Calculated properties

According to HSE06 hybrid DFT, Pu3SrRb4O12 [Im-3m, no. 229] has a calculated bandgap of 1.99 eV. At the r²SCAN+U shifted to the HSE06 gap level, Fe6MnBa7F34 [C2/m, no. 12] shows a refractive index n (λ → ∞) of 1.55, an electronic part of the relative permittivity (ε_el) of 2.41, an index of refraction at 589 nm of 1.57, a long-wavelength birefringence of 0.009, a birefringence at 589 nm of 0.015 and an Abbe number of 32. According to r²SCAN+rVV10, C15H15ClO6 [P2_1, no. 4] has an electron effective mass m* of 10.00 m0. At the r2SCAN meta-GGA level, RhCo2Fe8 [C2/m, no. 12] shows a mean net atomic charge of Fe from Bader analysis of 0.15 e, a mean net atomic charge of Co from Bader analysis of -0.20 e and a mean net atomic charge of Rh from Bader analysis of -0.79 e. At the r²SCAN+U+rVV10 level, VCrI6 [C2/c, no. 15] shows a calculated minimum vertical gap between the valence and conduction bands of 0.76 eV and a calculated E_g (with SOC) of 0.43 eV. At the r²SCAN+rVV10 level, C8H4O4Sn [C2, no. 5] shows a conduction-band effective mass along b of 1.2 m0, an electron m* at 4° relative to the a axis of 7.5 m0 and a m_e* at 4° from the ab-plane normal of 24 m0. At the r2SCAN meta-GGA level, La8Co3Ag2 [P2/m] shows a calculated bandgap of 0.00 eV. According to r²SCAN+U, MgMnVP2O8F2 [P1, no. 1] has a hull distance of 66 meV atom⁻¹ and a theoretical density of 3.37 g/cm3. At the r²SCAN+rVV10 level, RhHg2KBr8 [P-1, no. 2] shows a hull distance of 33 meV atom⁻¹, a cohesive energy per atom of 2.44 eV/atom, a theoretical density of 5.58 g/cm3 and an E_form (SOC) of -0.758 eV/atom. At the r2SCAN meta-GGA level, Cr2Ni5Ir2 [P-1] shows a resistivity–mean free path product along the worst axis of 16.2 ×10⁻¹⁶ Ω m². According to r2SCAN meta-GGA, Ba2GeSi2 [C2/m, no. 12] has an unscreened Drude plasma energy of 2.79 eV, a smallest principal Drude plasma energy ħω_p of 1.84 eV, a lowest plasmon frequency of 11.14 eV, a solar absorptance at zero transmittance of 54 %, a light transmittance τ_v of a 10 nm layer of 37 % and a spectral extent of optical hyperbolicity of 0.00 eV. According to r²SCAN+rVV10, C12H19BO3 [P-1] has a mean net atomic charge of C from Bader analysis of 0.02 e, a mean net atomic charge of H from Bader analysis of 0.08 e, a mean net atomic charge of B from Bader analysis of 2.30 e and a mean net atomic charge of O from Bader analysis of -1.35 e. At the r²SCAN+rVV10 level, C13H10Cl5NO [P-1] shows a C 2p orbital occupancy per atom of 2.7, a DOS-weighted average of E − E_VBM over occupied C 2p states of -5.13 eV, a H 1s orbital occupancy per atom of 0.6, a DOS-weighted average of E − E_VBM over occupied H 1s states of -5.42 eV, an O 2p orbital occupancy per atom of 4.7 and a DOS-weighted average of E − E_VBM over occupied O 2p states of -4.75 eV. At the r2SCAN meta-GGA level, La2YHfN4 [P2/m] shows a density of states at the Fermi level of 0.17 per eV per atom. At the r²SCAN+rVV10 level, BiAuSrBa [F-43m, no. 216] shows a calculated min. direct gap (incl. SOC) of 0.72 eV. According to r²SCAN+rVV10, TlInGa2I4 [P2/m] has a calculated minimum vertical gap between the valence and conduction bands of 1.33 eV and a calculated E_g (with SOC) of 1.16 eV.